Calculations on LaNiAl in No. 189 with r2SCAN yield a ΔHf of -0.50 eV/atom.

With HSE06, we obtain for Ti3Mo3PtAl in No. 146 a ΔHf of -0.41 eV/atom.

Calculations on Nb2Pt in I4/mcm (at 3 GPa) with PBEsol (remark: without LO-TO splitting) yield a top zone-centre optical mode of 274 cm^-1.

With PBEsol, we obtain for W2PtAg in No. 38 a bulk elastic modulus of 256 GPa.

With r2SCAN, we obtain for YFe2Ga2C in P4/mmm (-1.5% biaxial strain in the (001) plane) an electronic DOS in a window of about ±0.2 eV centered on the Fermi energy of 0.485 states/eV per atom, an E(ε) − E(0) of 8.111 meV atom⁻¹ and a mean biaxial stress (tension positive) of -6.588 GPa.

Calculations on CsLaMo2O8 in No. 164 with PBEsol yield a ΔHf of -2.45 eV/atom.

With r2SCAN, we obtain for ordered PbS0.25Te0.75 in No. 12 (remark: without LO-TO splitting) a top zone-centre optical mode of 155 cm^-1.

With PBEsol+D3(BJ), we obtain for InGaSb2 in Pmm2 an electronic DOS in a window of about ±0.2 eV centered on the Fermi energy of 0.393 states/eV per atom and a mean magnitude of the group velocity on the Fermi surface of 10.07 10⁵ m/s.

Calculations on TiW2CN2 in No. 156 with mBEEF (remark: doubtful: it includes the strain energy of another functional's geometry) yield a ΔHf of -0.52 eV/atom.

Calculations on ordered TiCd0.75Hg0.25 in No. 139 with PBEsol yield a polycrystalline shear wave velocity of 2.404 km/s and a Debye temperature from elastic constants of 305.4 K.

With r2SCAN, we obtain for Nb6IrAl in No. 200 an electrical resistivity at 300 K of 74.9 micro-ohm cm.

With r2SCAN, we obtain for K3BiF6 in No. 146 a total (electronic + ionic) dielectric constant of 5.8.

With PET-OMat-S (machine-learned potential), we obtain for AgAuSn8 in No. 21 a minimum optical phonon frequency ω_min at the Γ point (imaginary modes negative) of 20.71 cm^-1.

Calculations on ScGe2 in Cmcm (+3.6% uniaxial strain along [001], other dimensions held) with r2SCAN yield an electronic DOS in a window of about ±0.2 eV centered on the Fermi energy of 0.381 states/eV per atom, an E(ε) − E(0) of 13.11 meV atom⁻¹ and a uniaxial tensile stress (negative in compression) of 6.173 GPa.

With PBEsol, we obtain for ZrPd2O6 in No. 162 (remark: doubtful) an effective mass of electrons of 0.81 m_0.

With PET-OMat-S+D3(BJ) (machine-learned potential), we obtain for ScAs3Se6 in No. 160 a c44 of 19.76 GPa and an isotropic Poisson ratio (VRH) of 0.241.

With rSCAN, we obtain for cobalt mononitride (CoN) in No. 216 an electronic DOS in a window of about ±0.2 eV centered on the Fermi energy of 0.716 states/eV per atom and a mean magnitude of the group velocity on the Fermi surface of 5.016 10⁵ m/s.

With r2SCAN, we obtain for Y2Ni2Al in No. 71 (remark: without LO-TO splitting) a top zone-centre optical mode of 298 cm^-1.

With PBEsol, we obtain for HP-bismuth sesquioxide in No. 159 (-0.8% biaxial strain in the (10-10) plane) a minimum optical phonon frequency ω_min at the Γ point (imaginary modes negative) of 41.59 cm^-1, an average electronic part of the relative permittivity of 7.881 and a long-wavelength index of refraction (isotropic average) of 2.807. Experimentally, unstrained Bi2O3 (monoclinic, P21/c) has a refractive index of 2.45 (at 589 nm, only one index listed).

With MS2, we obtain for SrCaAgAs in No. 216 (remark: doubtful: the gap is so narrow that the bands may be crossed or inverted) a calculated direct band gap of 0.223 eV.

With PBEsol, we obtain for RhCu2Ga in No. 123 (+1% uniaxial strain along [110]) an electronic DOS in a window of about ±0.2 eV centered on the Fermi energy of 0.234 states/eV per atom, a mean magnitude of the group velocity on the Fermi surface of 6.529 10⁵ m/s, an E(ε) − E(0) of 1.002 meV atom⁻¹ and a uniaxial tensile stress (negative in compression) of 2.475 GPa.

With HSE06, we obtain for La6AsP3Se2 in No. 5 an electronic DOS in a window of about ±0.4 eV centered on the Fermi energy of 0.273 states/eV per atom.

Calculations on La2Al3Si in Pmm2 with OFR2 yield a calculated band gap Eg of 0.00 eV.

Calculations on ScClBr2 in No. 12 with rVV10 (remark: doubtful) yield an effective mass of electrons of 1.49 m_0.

Calculations on Al4BP5 in No. 160 with HSE06 yield a calculated direct band gap of 1.881 eV and a direction-averaged hole mass mh (harmonic mean) of 0.351 m_0.

With r2SCAN+SOC, we obtain for Ba3Lu2O7 in No. 139 (at 12 GPa) a cell volume per atom of 15.2 Å³/atom.

With PBEsol, we obtain for strontium monotelluride (SrTe) in No. 194 (+2.4% uniaxial strain along [11-20]) an E(ε) − E(0) of 2.601 meV atom⁻¹ and a uniaxial tensile stress (negative in compression) of 0.957 GPa.

Calculations on Ga2AlPAs2 in P3m1 with HSE06 yield a ΔHf of -0.55 eV/atom.

Calculations on BaCaAu2P2 in P-3m1 with M05 yield a calculated band gap Eg of 0.63 eV.

With PET-OMAD-S (machine-learned potential), we obtain for GeSi2 in No. 12 a bulk elastic modulus of 80 GPa.

With PBEsol, we obtain for NaCdIrH6 in No. 216 a cell volume per atom of 9.1 Å³/atom.

Calculations on TaMoRu3Co3 in P4mm with r2SCAN yield an electrical resistivity at 300 K of 15.8 micro-ohm cm.